Simulation summary

## SrRhH3 (space group Pm-3m)
DFT (r2SCAN) results
bulk resistivity at room temperature: 2.7 μΩ·cm

## Cs2MoSe4 (space group Pnma)
r2SCAN+rVV10 results
mass density: 4.49 g cm⁻³
energy relative to the most stable decomposition products: -38 meV atom⁻¹
cohesive energy E_c: 3.66 eV atom⁻¹

## LuRhZn2 (space group Fm-3m)
r2SCAN+rVV10 results
average volume per atom: 15.9 A^3/atom

## full-Heusler Ru2HfAl
anisotropic Eliashberg theory in PBEsol results
T_c obtained by solving the anisotropic Eliashberg equations: 0.5 K

## SrCdAsF (space group P4/nmm)
r2SCAN+rVV10 results
magnetic moment per atom: 0.00 Bohr magnetons per atom

## LiCaPd2Sb2 (space group P-3m1)
DFT (r2SCAN) results
average volume per atom: 20.9 A^3/atom

## tetragonal AgI (space group P4/nmm)
r2SCAN+rVV10 results
lowest optic-mode frequency ω_opt,min: 31 cm-1
maximum zone-center phonon frequency with LO-TO splitting: 135 cm-1
in-phase vibration frequency of Ag and its periodic replicas: 73 cm-1

## PdAg2Hg (space group P4/mmm)
DFT (PBEsol) results
bulk resistivity at room temperature: 4.9 μΩ·cm

## SrAu2 (space group P6/mmm), wavelength: 633, thickness: 10
PBEsol, from the optical spectrum results
plasma frequency ω_p of the free electrons: 5.26 eV

## LiAl7Si2N10 (space group P21)
DFT (r2SCAN) results
remark: or more
effective hole mass m_h* along the direction of largest mass: 50 m_e

## CrB-type HfAl (space group Cmcm)
PBEsol, quasi-harmonic to first order results
direction-averaged linear CTE at 300 K from PBEsol: 8.4 10⁻⁶/K
average linear thermal expansion coefficient from 300 to 1000 K calculated with PBEsol: 9.0 10⁻⁶/K
mode-averaged Grüneisen parameter at 300 K calculated with the PBEsol functional: 1.47
PBEsol thermal pressure coefficient at 300 K: 3.05 MPa/K

## YbZnGa (space group P63/mmc)
a learned potential, harmonic, on a structure that the potential relaxed and DFT didn't results
MLIP-predicted lowest ω_opt(Γ) (< 0 if imaginary): 22 cm-1
highest zone-centre mode wavenumber from an ML force field neglecting LO/TO splitting: 218 cm-1
minimum phonon frequency over cell-doubling q-points with a machine-learned interatomic potential (negative values denote imaginary frequencies): -38 cm-1
largest imaginary phonon frequency from a machine-learning potential (given as negative, 0 if none): -38 cm-1
highest phonon frequency from a machine-learned interatomic potential: 224 cm-1

## LaBi3S6 (space group P21/m)
hybrid DFT (HSE06) results
calculated smallest direct gap: 2.05 eV
calculated band gap with SOC: 1.31 eV

## BeIBr (space group Pmm2)
rev-vdW-DF2 results
mass density: 4.32 g cm⁻³
energy relative to the most stable decomposition products: 50 meV atom⁻¹

## Mo2CuBe3 (space group R-3m)
isotropic Eliashberg theory in r2SCAN results
superconducting critical temperature T_c (isotropic Migdal–Eliashberg, r2SCAN): 0.6 K

## PbGa2SiS6 (space group P1)
r2SCAN+rVV10 results
formation enthalpy: -0.78 eV atom⁻¹

## NaLiH2 (space group R-3m)
DFT (r2SCAN) results
mass density: 1.21 g cm⁻³

## LaRuGeH (space group P4/nmm)
DFT (r2SCAN) results
mass density: 7.51 g cm⁻³
energy relative to the most stable decomposition products: -20 meV atom⁻¹
cohesive energy E_c: 4.87 eV atom⁻¹
density of states at the Fermi energy: 0.28 per eV per atom

## KCaLu(CN2)F4 (space group Pnma)
DFT (r2SCAN) results
formation enthalpy: -2.75 eV atom⁻¹

## anhydrite (calcium sulphate) (space group Cmcm)
hybrid DFT (HSE06) results
calculated smallest direct gap: 8.60 eV

## rubidium disilicate (space group C2/c), gap: G0W0
the Bethe-Salpeter equation (on r2SCAN's bands, from G0W0's gap) results
calculated optical gap (first bright exciton, based on the G₀W₀ band gap): 6.59 eV

## TlScBr2F2 (space group P4/mmm)
DFT (r2SCAN) results
magnetic moment per atom: 0.00 Bohr magnetons per atom

## Li2CdS2 (space group P-3m1)
DFT (r2SCAN) results
formation enthalpy: -1.19 eV atom⁻¹

## BiSbO2I2 (space group Pmma)
r2SCAN+D4 results
electron DOS mass: 0.88 m_e
minimum interband spacing to the next-higher band over near-edge electron states: 0.48 eV
m*_e along the lightest axis: 0.21 m_e
CB to CB+1 separation ΔE at the CBM k-point: 0.72 eV
hole DOS mass: 2.88 m_e
minimum splitting between the top two valence bands near the VBM: 0.00 eV